Computed values

With r²SCAN, we obtain for TaIr2 [Cmmm] a real part of the dielectric function at 633 nm of 16 and an imaginary relative permittivity (2nk) at 633 nm of 32.
Calculations on CeCsS2F [P21/m, #11] with r2SCAN+rVV10 yield a band gap pressure coefficient of 29.0 meV/GPa, a calculated ∂Eg/∂(ln V) of -0.75 eV, a calculated direct band gap deformation potential ∂Eg,dir/∂ln V of -0.74 eV and a modulus of hydrostatic compression of 26.0 GPa.
With r2SCAN+rVV10, we obtain for Hf4AsTe5 [C2/m] a density of electronic states at εF of 0.30 per eV per atom.
Calculations on the nickel indium gallium fluoride NiInGaF6 [P312, #149] with r2SCAN+U yield an occupation n_4s per Ga atom of 0.4, a mean energy of the filled gallium 4s states measured from the valence band edge of -7.68 eV, an occupation n_4p per Ga atom of 0.6, a mean energy of the filled gallium 4p states measured from the valence band edge of -5.67 eV, an occupation n_2p per F atom of 5.6 and a mean energy of the filled fluorine 2p states measured from the valence band edge of -4.54 eV.
With r²SCAN, we obtain for the Ru-Pd-Ga compound RuPdGa2 [Fm-3m, #225] an Im ε_inter at ħω = 0.5 eV of 35, an Im ε_inter at ħω = 0.75 eV of 28, an Im ε_inter at ħω = 1 eV of 22, an Im ε_inter at ħω = 1.25 eV of 20, an Im ε_inter at ħω = 1.5 eV of 17 and an Im ε_inter at ħω = 2 eV of 14.
Calculations on Nb3OBr7 [P3m1] with r2SCAN+rVV10 yield an in-plane electron effective mass m*ab of 9.9 mₑ and an electron effective mass along c of 2.9 mₑ.
With r²SCAN, we obtain for La2YIn3 [P4/mmm] a La 5d PDOS at EF (states/eV/La atom) of 0.59, a La 4f PDOS at EF (states/eV/La atom) of 0.082, an Y 4d PDOS at EF (states/eV/Y atom) of 0.53, an In 5s PDOS at EF (states/eV/In atom) of 0.049 and an In 5p PDOS at EF (states/eV/In atom) of 0.22.
Calculations on the magnesium scandium niobium nitride Mg4ScNb3N8 [R-3m, #166] with r²SCAN yield a spectral width of the hyperbolic regime of 0.28 eV and a mean imaginary dielectric constant ε₂ due to interband transitions at wavelengths of 800 to 2500 nm of 2.7.
Calculations on the rubidium manganese chromium fluoride RbMnCrF6 [P312, #149] with r2SCAN+U yield an EFG Vzz (F) of 7.04 ×10²¹ V/m² and a F quadrupolar asymmetry parameter ηQ of 0.65.
Calculations on Ba(OH)2·3H2O [Pnma, #62] with r2SCAN+rVV10 yield a me*[010] of 0.46 mₑ, an effective electron mass in the a direction of 0.46 mₑ and an electron effective mass along c of 0.47 mₑ.
Calculations on Ca3Fe2W2O12 [Pm] with r2SCAN+U shifted to the HSE06 gap yield an optical absorption edge at 1 μm⁻¹ (direct transitions only) of 3.44 eV, a calculated excess of the optical onset over the energy gap of 0.07 eV, an optical absorption edge at 10 μm⁻¹ (direct transitions only) of 3.76 eV, a direct optical absorption coefficient α at λ = 589 nm of 0.00 per μm and an ideal PCE at 0.5 μm absorber thickness (direct transitions only) of 1.5 %.
Calculations on Sr4YZn5 [P4/mmm] with r²SCAN yield a bulk modulus K of 33 GPa.